DFT results

Rb2ScCl5 (P4/mmm) was studied in WC, where its V/N equals 32.1 Å^3/atom.

rhombohedral LiRuP2O6 (No. 146) was studied in GGA-PBEsol, where its E_form equals -1.40 eV/atom.

Within GGA-PBEsol, RbTlS5 (Cm) is found to have a lowest zone-center optical phonon frequency (negative if imaginary) of 40.97 cm-1, an ε_∞ (isotropic average) of 5.923 and an orientationally averaged refractive index in the long-wavelength limit of 2.434.

Within PET-MAD-S 1.6 (machine-learned potential), roquesite (copper indium sulfide) ((100) in-plane biaxial strain of -3%, no out-of-plane cell relaxation) is found to have a lowest zone-center optical phonon frequency (negative if imaginary) of 52.51 cm-1.

tetragonal TiPd5Si4 (No. 123) (lattice parameters set to TiRu5Si4 values) was studied in BEEF-vdW, where its mean density of states in a window of roughly ±0.2 eV centred on E_F equals 0.539 states/eV per atom, its spin polarization near the Fermi level equals 3.33 % and its largest local spin magnetic moment μ_spin equals 0.488 Bohr magnetons.

Within HSE12s, Mg4RhAu (P4/mmm) is found to have a V/N of 17.8 Å^3/atom.

In experiments on Pt (Fm-3m), the bulk modulus is 277 GPa (isothermal). Within PET-OMAD-S (machine-learned potential), Pt (Fm-3m) is found to have an incompressibility of 264 GPa.

Within PET-OMat-S (machine-learned potential), tetragonal Ti8Fe3Ni (No. 89) (remark: without LO-TO splitting) is found to have an ω_max(Γ) of 306 cm-1.